formula, space group, case, method, remark, net magnetic moment μ [μB/atom]
CoIrNi4Cu2, I4/mmm, -, HISS, doubtful: it relaxed to a cell whose proportions differ from the given one's by over 8%, 0.9
ZrVP, "P-62m, No. 189", on the lattice of ZrMoP, AM05, -, 0.2
SmOsGe3, "I4mm, No. 107", on the lattice of LaOsGe3, PBEsol+SOC, -, 1.1
VFe2Ni, R-3m, on the lattice of MnFe2Ni, PBEsol, -, 0.7